According to PBEsol, Mo2W3V3 (100) [Immm] (7.7 Å film) has a density of electronic states g(E) within roughly 0.2 eV on either side of the Fermi level of 0.945 states/eV per atom.

At the LDA level, a neutral vacancy on the Au sublattice (10-fold site) in AgAu5Sb [P4/mmm] (28-atom cell, from the pure elements) (remark: doubtful: it includes the strain energy of another functional's geometry) shows a ΔEf of 0.99 eV.

According to LDA, a neutral vacancy on the In sublattice (next to 3 S and 3 Te) in In2GeSTe2 [P3m1] (24-atom cell, from the pure elements) (remark: doubtful: it includes the strain energy of another functional's geometry) has a ΔEf of 0.65 eV.

According to r2SCAN, orthorhombic CoLa2O4 has a density of electronic states g(E) within roughly 0.4 eV on either side of the Fermi level of 0.133 states/eV per atom, a spin polarization ratio near the Fermi energy of -56.92 % and a largest local magnetic moment (spin contribution) of 2.474 μB. As measured, CoLa2O4 (Cmce) has an ordered moment of 2.9 μB (for Co).

According to PBEsol, V2W2BC3 [Cm] has a density of electronic states g(E) within roughly 0.4 eV on either side of the Fermi level of 0.500 states/eV per atom.

According to PBEsol, Zn2Au10Ga9Sb9 [P31m] (close pair) (remark: doubtful: the reference from which the result counts may be unsound) has an E(pair) − E(isolated defects) of -0.097 eV.

At the SevenNet-0 (machine-learned potential) level, a neutral vacancy on the Nb sublattice (next to 1 Ge, 4 Nb, 4 Ni and 4 Si) in Ni2Nb2GeSi [P4mm] (24-atom cell, from the pure elements) shows a ΔEf of 2.29 eV.

At the vdW-DF2 level, the (110) surface of La3Ag2Zn [P4/mmm] (10.6 Å film) shows a theoretical band gap Eg of 0.00 eV.

According to HSE06, RhAgCs2F6 (110) [Fm-3m] (9.3 Å film) has a conduction band minimum below the vacuum level of 3.56 eV.

At the PBEsol level, Ni2Ti6N [C2/m] shows a density of electronic states g(E) within roughly 0.2 eV on either side of the Fermi level of 0.857 states/eV per atom.

According to r2SCAN, a film with its surfaces parallel to the (100) planes of ZrPdAs2 (about 8 Å thick (on the ordered crystal's own axes), with Zn for the outermost Pd) (remark: doubtful) has a WF of 4.63 eV.

At the r2SCAN level, Nb substituting for Ge in Mg2GeO4 [Imma] (1 in 4) shows a total magnetic moment per cell of 1 μB.

At the r2SCAN level, In substituting for Pd in YPdAl5 [P4/mmm] (1 in 4) shows a density of electronic states g(E) within roughly 0.4 eV on either side of the Fermi level of 0.314 states/eV per atom.

At the PET-OMat-S (machine-learned potential) level, ZrSc2N2 [R-3m] shows an isotropic shear modulus μ (Hill approximation) of 47.87 GPa, a Hill Young's modulus EH of 127.4 GPa, a second-order elastic constant C11 of 276.1 GPa, a second-order elastic constant C12 of 72.29 GPa, a second-order elastic constant C13 of 50.84 GPa and a second-order elastic constant C33 of 235.7 GPa.

At the PBEsol level, Sc substituting for Nb in lithium niobite (NbLiO2) (1 in 8) (remark: doubtful) shows a ΔE_sub of -0.43 eV.

At the PBEsol level, the (11-20) surface of CdHgZnTe3 [P3m1] (9.0 Å film) shows a VBM depth below vacuum of 5.14 eV.

According to r2SCAN+D3(BJ), a neutral Se-on-Sn antisite defect in Sn2ZrHf2Se10 [P-3m1] (45-atom cell) has a theoretical largest energy gap near the Fermi level of 0.783 eV and a theoretical ε(lowest unoccupied) − ε(highest occupied) of 0.783 eV.

At the SOGGA11 level, InGaS2 [I4/mcm] (remark: doubtful: the average over energy may be far from the value at the Fermi level itself, and can even change the other way) shows a density of electronic states g(E) within roughly 0.4 eV on either side of the Fermi level of 0.072 states/eV per atom.

At the PBEsol level, Al2ZnNi2 [P-3m1] shows an E_form of -0.44 eV/atom.

According to r2SCAN, In3Ag8Sr3 [C2/m] has a density of electronic states g(E) within roughly 0.4 eV on either side of the Fermi level of 0.431 states/eV per atom.

At the PBEsol level, a neutral vacancy on the Rh sublattice in CoRhTi4 [P4/mmm] (24-atom cell, from the pure elements) shows a ΔEf of 2.85 eV.

According to PBEsol+DMFT, Sn2V5TiO2 [Amm2] has a theoretical band gap Eg of 0.00 eV.

According to optPBE-vdW, Co2RhHf3 (100) [Cmmm] (9.0 Å film) has a WF of 4.05 eV.

At the PBEsol level, P substituting for N (next to 3 In, 1 Sc and 2 Y) in YScInN3 [P2/m] (1 in 12) shows a theoretical largest energy gap near the Fermi level of 1.028 eV and a theoretical ε(lowest unoccupied) − ε(highest occupied) of 1.028 eV.

According to r2SCAN+SOC, a neutral Rh-on-Pt antisite defect in Al4Pt3Rh [R3] (32-atom cell) has a density of electronic states g(E) within roughly 0.4 eV on either side of the Fermi level of 0.414 states/eV per atom.

At the mBEEF level, AgKF5 (100) [C2/m] (8.5 Å film) shows a density of electronic states g(E) within roughly 0.2 eV on either side of the Fermi level of 0.070 states/eV per atom.

According to HSE06, Nb2SrBa3O9 [P-3m1] has a theoretical largest energy gap near the Fermi level of 4.411 eV and a theoretical ε(lowest unoccupied) − ε(highest occupied) of 4.411 eV.

According to mBEEF, a film with its surfaces parallel to the (001) planes of CuNi (about 12 Å thick, with Ag for the outermost Cu) (remark: doubtful) has a WF of 4.72 eV.

At the r2SCAN level, PtBa6As2 [C2/m] shows a density of electronic states g(E) within roughly 0.2 eV on either side of the Fermi level of 0.573 states/eV per atom.

According to PBEsol, a neutral vacancy on the N sublattice (next to 3 Sc and 3 Y) in InSc5Y2N8 [C2/m] (32-atom cell, from the pure elements) has a ΔEf of 3.61 eV.

According to HSE06, Al3CuTi2 [P6_3/mmc] has a theoretical band gap Eg of 0.00 eV.

According to r2SCAN+D3(BJ), a sheet of HfZrV2S8 [C2/m] (1 layer) has a cleavage energy Ecl of 0.40 J/m².